DFT results

Te substituting for Cu (site 2 of 2) in Cu3SbSe4 (I-42m) (1 in 12) was studied in r2SCAN meta-GGA, where its substitution energy equals 1.90 eV. monoclinic CdSn$_5$S$_6$ (C2/m) was studied in B3LYP, where its theoretical band gap equals 1.14 eV. Within r2SCAN meta-GGA, the (0 1 0) surface of monoclinic Ga$_3$NPSb (Cm) (3.7 Å slab) is found to have a mean distance to the nearest neighbour of 2.056 Å, a distance between the film's outermost nuclei of 3.453 Å and a shortest distance between two atoms of 1.852 Å. A neutral In interstitial in In4P3As (P3m1) (32-atom cell, from the pure elements) was studied in DFT-LDA (remark: doubtful: it includes the strain energy of another functional's geometry), where its formation energy equals 1.90 eV. Within r2SCAN meta-GGA, the (110) surface of TiRhAs (F-43m) (4.1 Å film) is found to have a mean distance to the nearest neighbour of 2.378 Å and a distance between the film's outermost nuclei of 2.256 Å. Within r2SCAN meta-GGA, a Mn-on-Si substitution in orthorhombic MgSiN$_2$ (Pna2$_1$) (1 out of 8) is found to have a net spin moment of the cell of 3 μB and a largest spin moment on one atom of 2.500 μB. BaCa2Mg9 (R-3m) was studied in r2SCAN meta-GGA, where its density of states within about 0.4 eV of the Fermi level equals 0.585 states/eV per atom. Within DFT (PBEsol), a neutral O vacancy in SrTiO3 (R-3c) (40-atom cell, from the pure elements) is found to have a formation energy of 5.36 eV. tetragonal SrNiAgGe (P4/nmm) was studied in DFT-LDA, where its density of states within about 0.2 eV of the Fermi level equals 0.640 states/eV per atom. Na substituting for Ca (site 3 of 3) in Ca5ZnO6 (C2/m) (1 in 20) was studied in MACE-MPA-0 (machine-learned potential), where its substitution energy equals 3.18 eV. The (0 0 1) surface of tetragonal ZrNi$_2$Ge$_3$ (I4/mmm) (11.9 Å slab) was studied in DFT (PBEsol), where its surface energy equals 1.33 J/m2. scheelite LuNbO4 (I41/a) was studied in DFT (PBEsol), where its hole mass (harmonic mean over directions) equals 1.920 m_e. Within HSE06 hybrid DFT, A15 V$_3$Pt (Pm$\bar{3}$n) is found to have a density of states within about 0.4 eV of the Fermi level of 0.790 states/eV per atom. Within DFT (PBEsol), triclinic Sn$_5$CdTe$_3$Se$_3$ (P1) is found to have a formation energy of -0.34 eV/atom. Within HSE06 hybrid DFT, a (010) thin film of HfAuN (≈10-Å-thick layer with the outermost Au substituted by Hg, indices in the ordered crystal's lattice basis) (remark: doubtful) is found to have a work function of 3.82 eV. Within rev-vdW-DF2, a neutral N interstitial in WRu3Si2 (P4/mmm) (24-atom cell) (remark: doubtful) is found to have a density of states within about 0.4 eV of the Fermi level of 0.408 states/eV per atom. Within PET-OMat-S (machine-learned potential), monoclinic Mg$_3$Y$_2$Lu$_2$Co$_2$ (P2/m) is found to have a formation energy of -0.17 eV/atom. Within SevenNet-l3i5+D3(BJ) (machine-learned potential), tetragonal ZrNI (P4/nmm) is found to have a volume of 21.8 Å³/atom. A neutral Cu vacancy (2-fold site) in vesignieite (BaH$_2$Cu$_3$V$_2$O$_{10}$) (C2/m) (36-atom host supercell) was studied in HSE06 hybrid DFT (remark: not the ground state; doubtful: the cells may be in different spin or electronic states, so their differences needn't come from the stated change), where its theoretical widest gap near the Fermi level equals 1.472 eV, its theoretical gap between filled and empty levels equals 0.545 eV, its net spin moment of the cell equals 5 μB and its largest spin moment on one atom equals 0.891 μB. Within HSE06 hybrid DFT, the (1 0 0) surface of tetragonal Ba$_2$As (I4/mmm) (7.4 Å slab) is found to have a theoretical band gap of 0.00 eV. Within HSE06 hybrid DFT, tetragonal Ag$_4$Al (I4/m) is found to have a density of states within about 0.2 eV of the Fermi level of 0.241 states/eV per atom. A 2D slab of orthorhombic ErSCl (Pmmn) (thickness of 2 layers) was studied in rVV10, where its net magnetic moment equals 1.00 μB/atom. The (1 0 0) surface of tetragonal YCo$_2$Si$_2$ (I4/mmm) (9.6 Å slab) was studied in HISS, where its theoretical band gap equals 0.00 eV. Within DFT (PBEsol), the (1 0 0) surface of tetragonal Ti$_3$In (I4/mmm) (4.0 Å slab) is found to have a density of states within about 0.2 eV of the Fermi level of 1.399 states/eV per atom. Within r2SCAN+rVV10, a Be-on-Al substitution (site 2 of 3) in rhombohedral ordered Ga$_{0.625}$Al$_{0.375}$As (R3m) (1 out of 9) (remark: doubtful) is found to have a substitution energy of 1.25 eV. Within vdW-DF-cx, hexagonal V$_2$GaC (P6$_3$/mmc) is found to have a density of states within about 0.4 eV of the Fermi level of 0.574 states/eV per atom. The (11$\bar{2}$0) surface of hexagonal Zr$_4$SnPN$_2$ (P$\bar{6}$m2) (8.3 Å slab) was studied in HSE12s, where its density of states within about 0.2 eV of the Fermi level equals 0.444 states/eV per atom. monoclinic Ti$_2$TaW$_2$Mo$_4$ (C2/m) was studied in OFR2 (remark: doubtful: it includes the strain energy of another functional's geometry), where its formation energy equals -0.12 eV/atom. The (1 0 0) surface of monoclinic Ru$_2$Rh$_3$Pt$_4$ (C2/m) (5.5 Å slab) was studied in optB88-vdW (remark: doubtful: it includes the strain energy of another functional's geometry), where its surface energy equals 2.90 J/m2. Within DFT (PBEsol), the (100) surface of Y2PdGe2 (P4/mbm) (13.5 Å film) is found to have a surface energy of 1.38 J/m2. The (0 0 1) surface of tetragonal Ba$_2$GeO$_4$ (I4/mmm) (19.4 Å slab) was studied in WC, where its ionization energy equals 2.61 eV. Within DFT-LDA, the (1 0 0) surface of tetragonal In$_2$GaP$_2$As (I$\bar{4}$m2) (6.1 Å slab) is found to have a theoretical smallest direct gap of 0.712 eV.